First-principles data

crystal	system	method	remark	mean effective coordination number of Lu	mean bond length of Lu [Å]	mean Bader charge of Lu [e]	shortest distance from Lu to Lu [Å]	shortest distance from Lu to O vacancy [Å]	mean change in the bond vectors far from the dopants [Å]
freestanding (101)-oriented tetragonal ZrO2 (P42/nmc) thin film with a thickness of 6 cation layers	3.6 × 3.6 × 5.2 Å cell setting, adsorbate-free, 2 Zr-site Lu dopant(s) and 1 vacant O site(s) per 45 Å² cell, dopants at mid-thickness	r2SCAN+rVV10	not checked against measurements; the doped film is only metastable	7.3	2.274	2.16	3.51	4.05	0.12